r²SCAN+rVV10 run on amorphous Al3O3N, reaction Al-O + H2 → Al-H + H-O of one molecule with one Al-O bond, at one 1.9 Å bond picked for a low transition state, with the attacked Al bonded to 5 O, and the leaving O to 3 Al at angles of 122° and 145° to the bond, in the product (remark: a learned potential made the glass; the molecule falls apart with no barrier) finished: partial charge of the attacked aluminum from Bader analysis = 2.47 e, Bader charge on the leaving O atom = -1.54 e, Bader effective charge of the attacking H atom from the molecule = -0.68 e, AIM charge on the hydrogen atom being transferred = 0.58 e
r²SCAN+rVV10 run on amorphous-phase HfAl₂O₅, reaction Al-O + H2 → Al-H + H-O of one molecule with one Al-O bond, at one 1.79 Å bond picked as typical, with the attacked Al bonded to 4 O, and the leaving O to 1 Al and 2 Hf at angles of 120° and 128° to the bond, at the transition state (remark: a learned potential made the glass; other bonds change too; the attacked bond doesn't fully break) finished: partial charge of the attacked aluminum from Bader analysis = 2.49 e, Bader charge on the leaving O atom = -1.38 e, Bader effective charge of the attacking H atom from the molecule = -0.64 e, AIM charge on the hydrogen atom being transferred = 0.51 e
r²SCAN+rVV10 run on amorphous-phase Al₂SiO₅, reaction Al-O + HBr → Al-Br + H-O of one molecule with one Al-O bond, at one 1.92 Å bond picked for a low transition state and for a low product, with the attacked Al bonded to 5 O, and the leaving O to 3 Al at angles of 124° and 127° to the bond, at the transition state (remark: a learned potential made the glass) finished: partial charge of the attacked aluminum from Bader analysis = 2.51 e, Bader charge on the leaving O atom = -1.60 e, Bader charge q of the Br from the incoming molecule = -0.36 e, AIM charge on the hydrogen atom being transferred = 0.31 e